{"formula": "beta-La(001) slab", "case": "15.4 Å film", "xc": "LDA", "remark": "doubtful", "density of states N(E) averaged over approximately E_F ± 0.2 eV [states/eV per atom]": 1.664}
{"formula": "Ru2CuAl", "sg": "Pmn21", "case": "(100) surface, 6.5 Å film", "xc": "GGA-PBE", "density of states N(E) averaged over approximately E_F ± 0.2 eV [states/eV per atom]": 0.841}
{"formula": "NbP(11-20) slab", "sg": "P-6m2, #187", "case": "10.0 Å film", "xc": "GGA-PBE", "density of states N(E) averaged over approximately E_F ± 0.2 eV [states/eV per atom]": 0.583}
{"formula": "orthorhombic MnP", "sg": "Pnma", "case": "(001) surface, 5.9 Å film", "xc": "LDA", "density of states N(E) averaged over approximately E_F ± 0.2 eV [states/eV per atom]": 0.856, "spin polarisation of the electronic states near the Fermi level [%]": -38.81, "largest on-site spin moment [μ_B]": 2.743}
{"formula": "PdIn", "case": "(110) film, about 14 Å thick, with Mg for the outermost In", "xc": "GGA-PBEsol", "density of states N(E) averaged over approximately E_F ± 0.2 eV [states/eV per atom]": 0.390}
{"formula": "Ag2In3(0001) slab", "sg": "P-3m1, #164", "case": "11.7 Å film", "xc": "LDA", "remark": "doubtful", "density of states N(E) averaged over approximately E_F ± 0.2 eV [states/eV per atom]": 0.488}
{"formula": "AuInTe2", "sg": "P3m1, #156", "xc": "LDA", "density of states N(E) averaged over approximately E_F ± 0.2 eV [states/eV per atom]": 0.255}
{"formula": "fluorite-type CoSi2(111) slab", "sg": "Fm-3m, #225", "case": "18.3 Å film", "xc": "GGA-PBEsol", "density of states N(E) averaged over approximately E_F ± 0.2 eV [states/eV per atom]": 0.470}
{"formula": "FeS", "sg": "P4/nmm, #129", "xc": "r²SCAN+rVV10", "density of states N(E) averaged over approximately E_F ± 0.2 eV [states/eV per atom]": 0.449, "avg. Fermi velocity v_F [10⁵ m/s]": 3.607}
{"formula": "CuO", "sg": "P42/mmc", "case": "(101) surface, 10.1 Å film", "xc": "GGA-PBEsol", "density of states N(E) averaged over approximately E_F ± 0.2 eV [states/eV per atom]": 0.592}
{"formula": "C49 TiSi2(001) slab", "case": "7.1 Å film", "xc": "GGA-PBEsol", "density of states N(E) averaged over approximately E_F ± 0.2 eV [states/eV per atom]": 0.456}
{"formula": "Ti2AgIn", "sg": "P4mm, #99", "xc": "LDA", "density of states N(E) averaged over approximately E_F ± 0.2 eV [states/eV per atom]": 1.003, "avg. Fermi velocity v_F [10⁵ m/s]": 2.573}